First-principles data

r2SCAN predicts that Al$_{2}$Ba$_{2}$GeLi$_{2}$Mg$_{2}$N$_{8}$Si (P1) has a mean atomic volume of 12.4 Å3/atom.
PBEsol predicts that MnB (Cmcm) has an enthalpy of formation of -0.51 eV atom⁻¹. Measurements on MnB (Pnma) find a formation enthalpy of -75.3 kJ/mol, or -0.39 eV/atom (298 K).
r2SCAN gives Ba$_{5}$CsKNb$_{8}$O$_{26}$ (Imm2) a ρ of 5.35 g/cc and a cohesion energy of 6.39 eV atom⁻¹.
r2SCAN predicts that Tl2Pb2Te3 (R-3m) has a shear elastic modulus of 17 GPa and an elastic modulus (E) of 42 GPa.
r2SCAN+rVV10 gives Zn2Ga4Cr3Te12 (C2/m) (remark: the magnetic order is undecided) a magnetic moment per atom of 0.48 μ_B/atom.
RPBE gives the (100) surface of rock-salt BaO (Fm-3m) (slab: large) a DFT (RPBE) adsorption energy for H* of 0.48 eV, a CO adsorption energy (RPBE) of -0.73 eV and a RPBE adsorption energy of H relative to that of CO of 1.22 eV.
r2SCAN gives PtGeS (Pca21) a bulk modulus K of 147 GPa.
r2SCAN gives a (111)-oriented surface of O$_{2}$Th (Fm-3m) a surface energy per unit area of 0.97 J/m².
r2SCAN+rVV10 predicts that AuBeF$_{7}$ (P3) has a shear elastic modulus of 9 GPa and an elastic modulus (E) of 24 GPa.
HSE06 gives O$_{11}$P$_{2}$W$_{2}$ (Pnma) a calculated direct gap E$_{g}$^dir of 4.46 eV.
r2SCAN+rVV10 predicts that Ga$_{2}$KNaO$_{12}$Ti$_{4}$ (P2$_{1}$/m) has a ρ of 3.91 g/cc, a formation energy with respect to competing phases of 46 meV atom⁻¹ and a cohesion energy of 5.96 eV atom⁻¹.
r2SCAN+U predicts that CsCuMo$_{3}$O$_{10}$ (P2$_{1}$/m) has a ρ of 4.85 g/cc and a formation energy with respect to competing phases of 7 meV atom⁻¹.